DFT (LDA) run on monoclinic La6NSe3S2 in C2/m, neutral v_{La} defect (site 2 of 2), 36 atoms per supercell finished: density of states N(E) averaged over approximately EF ± 0.4 eV = 0.370 states/eV per atom
optB86b-vdW run on orthorhombic Zn3CdSe2Te2 in Amm2 (remark: doubtful: it includes the strain energy of another functional's geometry) finished: enthalpy of formation = -0.5 eV atom⁻¹
SevenNet-l3i5 (machine-learned potential) run on monoclinic Sc4Sb2AsTe in P2/m, Bi_{As} defect, substituted fraction x = 1/4 finished: substitution energy = 1.2 eV
r²SCAN+rVV10 run on orthorhombic Al3GaP2As2 in Cmm2, neutral P_{As} defect, 32-atom cell, μi = μi(pure element) finished: ΔEf = -0.2 eV
hybrid DFT (HSE06) run on tetragonal Ag3PdSr2Sb4 in P-4m2, Ni_{Ag} defect (5-fold site), Ni doping level: 16.7% finished: density of states N(E) averaged over approximately EF ± 0.4 eV = 0.323 states/eV per atom
DFT-PBEsol run on BiAu2Pd2, (100) thin film, thickness: approx. 14 Å, indexing: ordered cell, substitution: Ag for outermost Au finished: work function Φ = 4.5 eV
hybrid DFT (HSE06) run on BaPdAgZn in R3m finished: density of states N(E) averaged over approximately EF ± 0.2 eV = 0.351 states/eV per atom, mean magnitude of the group velocity on the Fermi surface = 6.763 10⁵ m/s
HISS run on tetragonal Rh4Ir5(100) surface in I4/mmm, 12.1 Å thin film finished: density of states N(E) averaged over approximately EF ± 0.2 eV = 0.688 states/eV per atom
DFT-PBEsol run on monoclinic Fe2Cs2IBr5 in Cm finished: aggregate shear-wave velocity VS = 1.034 km/s, elastic Debye temperature θD = 104.9 K
optB86b-vdW run on trigonal Mg6Ba2Ge3 in P31m, neutral v_{Mg} defect (10-fold site), 33 atoms per supercell finished: density of states N(E) averaged over approximately EF ± 0.4 eV = 0.402 states/eV per atom
GAM run on alpha-Ge3N4, Co_{Ge} defect (site 1 of 2), substituted fraction x = 1/12 (remark: doubtful: it includes the strain energy of another functional's geometry) finished: substitution energy = 3.5 eV
DFT-PBEsol run on orthorhombic SnCdGeO4 in Pmc21, Al_{Ge} defect, substituted fraction x = 1/4 finished: calculated maximum gap around the Fermi energy = 0.490 eV, calculated energy gap between occupied and unoccupied states = 0.000 eV
HSE12s run on SrZn2AlSi in I4mm, (100) surface, 8.5 Å film finished: density of states N(E) averaged over approximately EF ± 0.2 eV = 0.358 states/eV per atom
hybrid DFT (HSE06) run on LaIr2Al3 in P6/mmm finished: density of states N(E) averaged over approximately EF ± 0.4 eV = 0.364 states/eV per atom
rMS-RPBEl run on In3Se2S2 in Imma finished: density of states N(E) averaged over approximately EF ± 0.4 eV = 0.323 states/eV per atom
PET-OMAD-S+D3(BJ) (machine-learned potential) run on orthorhombic PbAgI3 in Cmc21, two-dimensional (2D) nanosheet, layer count 2 finished: cleavage energy Ecl = 0.4 J/m^2
DFT-PBEsol run on NiRuSi, (001) thin film, thickness: approx. 10 Å, indexing: ordered cell, substitution: Ir for outermost Ni finished: density of states N(E) averaged over approximately EF ± 0.2 eV = 0.913 states/eV per atom
PBEsol+DMFT run on trigonal GaCo2Ge2 in P-3m1 finished: maximum PM-phase persistent d-shell moment = 0.062 μB, largest instantaneous d-shell moment m_inst = 1.345 μB
PET-OMAD-S+D3(BJ) (machine-learned potential) run on InAl4As4Sb in R3m finished: V/N = 24 Å³/atom
r²SCAN+SOC run on tetragonal InAgAu in I4mm finished: density of states N(E) averaged over approximately EF ± 0.2 eV = 0.284 states/eV per atom, mean magnitude of the group velocity on the Fermi surface = 11.86 10⁵ m/s
hybrid DFT (HSE06) run on rhombohedral Zr3O in R-3c, Na_{Zr} defect, substituted fraction x = 1/24 finished: density of states N(E) averaged over approximately EF ± 0.4 eV = 0.416 states/eV per atom
hybrid DFT (HSE06) run on Ba2AgZn4Al3 in P-4m2, neutral Ag vacancy, 40-atom cell, from the pure elements (remark: doubtful: it includes the strain energy of another functional's geometry) finished: ΔEf = 0.6 eV
DFT (r2SCAN) run on monoclinic AgMo7 in C2/m, Zn_{Ag} defect, substituted fraction x = 1/4 finished: lattice constant a = 5.459 Å, b lattice parameter = 8.904 Å, length of lattice vector c = 5.471 Å, mean dopant–neighbour distance over the 14 closest atoms = 2.895 Å, relative change in volume per atom = -0.602 %
rev-vdW-DF2 run on monoclinic IrMnCl6 in C2, two-dimensional (2D) nanosheet, layer count 2 finished: net magnetic moment μ = 0.5 μ_B/atom
DFT-PBEsol run on ThCo9Si2 in I41/amd, Fe substituting for Co (10-fold site), 1 in 18 finished: lattice constant a = 9.609 Å, length of lattice vector c = 6.193 Å, mean dopant–neighbour distance over the 10 closest atoms = 2.449 Å, relative change in volume per atom = 0.264 %
hybrid DFT (HSE06) run on monoclinic ZnCdSSe(010) surface in Pm, 6.0 Å thin film finished: EA = 3.5 eV
MACE-MPA-0 (machine-learned potential) run on monoclinic CdZn3Mg2Se4Te2 in Cm finished: enthalpy of formation = -0.8 eV atom⁻¹
DFT (LDA) run on orthorhombic Cd2MgS2Se(100) surface in Imm2, 6.2 Å thin film finished: EA = 4.3 eV
DFT (LDA) run on orthorhombic Ni2CaP4(100) surface in Fddd, 3.8 Å thin film finished: calculated energy gap = 0.0 eV
r²SCAN+rVV10 run on cubic SnFeRuZr(110) surface in F-43m, 6.7 Å thin film (remark: doubtful: it includes the strain energy of another functional's geometry) finished: E_surf = 2.0 J/m^2
DFT (r2SCAN) run on tetragonal AuPd2Pt9 in P4/mmm, Ni_{Pt} defect (site 3 of 4), substituted fraction x = 1/36 finished: substitution energy = -0.1 eV
hybrid DFT (HSE06) run on tetragonal PdPtZr6 in I4/mmm (remark: doubtful: it includes the strain energy of another functional's geometry) finished: enthalpy of formation = -0.5 eV atom⁻¹